Simulation summary

According to r²SCAN+rVV10, KScUSe5 in Cmcm has an EFG tensor eigenvalue Vzz for K of -0.73 ×10²¹ V/m², an EFG asymmetry parameter η at the K site of 0.03, a size of the K NMR quadrupolar coupling CQ of 1.06 MHz, a position of the highest-frequency peak in the potassium NQR spectrum of 0.529 MHz, an EFG tensor eigenvalue Vzz for Sc of 1.68 ×10²¹ V/m² and an EFG asymmetry parameter η at the Sc site of 0.34.
At the DFT (r2SCAN) level, Zr2Fe3Rh in P63/mmc shows an EFG tensor eigenvalue Vzz for Rh of -2.06 ×10²¹ V/m² and an EFG asymmetry parameter η at the Rh site of 0.00.